Within r2SCAN+rVV10, an YSc2N3(001) slab (space group P4/nmm) (film thickness 13.8 Å) (remark: doubtful: it includes the strain energy of another functional's geometry) is found to have a surface energy of 1.06 J/m2. Within DFT-r2SCAN, a FeCo4Ni7(001) slab (space group P-1) (film thickness 6.0 Å) is found to have a surface energy of 2.26 J/m2.